Simulation summary

When self-trapped holes (a peroxide at charge +2) in amorphous InGaZnO4 of low density (5.24 g/cm³) is calculated with HSE (remark: a learned potential made the glass; not checked against measurements, and a related check on crystals missed), the standard deviation over sites at the top of the valence band of the transition level (+2/0) is 0.21 eV and the standard deviation over sites at the top of the valence band of the transition level above valence band (+2/0) is 0.17 eV.